DFT results

[DFT-r2SCAN] intermetallic MoCo2Ir (Cmcm): Mo–Co nearest-neighbor distance = 2.53 Å, Co–Ir nearest-neighbor distance = 2.55 Å
[DFT-r2SCAN] FeCoP6 (C2/m): Co–P nearest-neighbor distance = 2.22 Å, Fe–P nearest-neighbor distance = 2.24 Å
[DFT-r2SCAN] Y3RhIrPtZn3 (P-6): Rh–Zn nearest-neighbor distance = 2.61 Å, Ir–Zn nearest-neighbor distance = 2.74 Å, Pt–Zn nearest-neighbor distance = 2.77 Å, Y–Ir nearest-neighbor distance = 2.88 Å
[r²SCAN+rVV10] potassium lithium phosphide K2LiP (Cmcm): Li–P nearest-neighbor distance = 2.39 Å, distance between nearest potassium atoms = 3.27 Å
[DFT-r2SCAN] Y6InSe3S2 (C2/m): Y–S nearest-neighbor distance = 2.76 Å, Y–Se nearest-neighbor distance = 2.84 Å, Y–In nearest-neighbor distance = 2.94 Å
[DFT-r2SCAN] dysprosium cobalt germanide DyCo2Ge2 (I4/mmm): Co–Ge nearest-neighbor distance = 2.32 Å, Dy–Ge nearest-neighbor distance = 3.10 Å
[DFT-r2SCAN] yttrium cobalt phosphide YCoP (I4_1md): Co–P nearest-neighbor distance = 2.23 Å, Y–Co nearest-neighbor distance = 2.90 Å
[DFT-r2SCAN] intermetallic CaSn5 (Immm): distance between nearest tin atoms = 2.99 Å, Ca–Sn nearest-neighbor distance = 3.41 Å